Computed values

Formula	Case	Functional	Remark	Initial mean ICOHP of intact Al–O backbonds, surface Al later bonded to 1 added F [eV]	Mean ICOHP of the intact Al–O back bonds after modification, for surface Al bonded to 1 added F [eV]
fluorinated α-Al2O3(0001), with 15.3 bridging F per nm², after adsorbing 2.9 HF per nm²	1.37 nm² cell	r2SCAN+rVV10	a rebuilt layer, which a real surface needn't reach; from a provisional projection	-4.61	-4.77